First-principles data

With r2SCAN with spin–orbit coupling, we obtain for monoclinic LaScMn2Si2C in Cm a MAE/V of 0.0015 MJ/m³ and a MAE of 0.0006 meV per magnetic atom.
With r2SCAN+rVV10, we obtain for the 193Ir Mössbauer spectrum of IrSI in Pmmn a ΔE_Q(Ir) of 0.82 mm/s, an electric field gradient V_zz at Ir of 5.16 ×10²¹ V/m² and an EFG asymmetry parameter η at the Ir site of 0.45.
With r2SCAN+rVV10 shifted to the HSE06 gap, we obtain for monoclinic Ba2Bi2O2Te3 in C2/m an absorption coefficient at 589 nm from direct transitions of 18 per μm.
Calculations on iridium-193 Mössbauer spectra of orthorhombic iridium tetrafluoride in Cmce with r2SCAN+rVV10 yield a ΔE_Q(Ir) of 6.45 mm/s, an electric field gradient V_zz at Ir of 40.2 ×10²¹ V/m² and an EFG asymmetry parameter η at the Ir site of 0.49.